First-principles data

Formula & Symmetry & System & Functional & Result \\
\hline
TiSiO$_{4}$ & Cmmm & - & DFT-r2SCAN & hole mass (harmonic mean over directions) 1.760 m_e; shear modulus (Hill average) 161.0 GPa; Young's modulus (Hill average) 402.7 GPa; Poisson's ratio (Hill average) 0.251; longitudinal speed of sound in a polycrystal 10.65 km/s \\
lead hafnium tin oxide (Pb$_{2}$HfSnO$_{6}$) & P4/mmm & under 10 GPa & DFT-PBEsol & hole mass (harmonic mean over directions) 0.461 m_e \\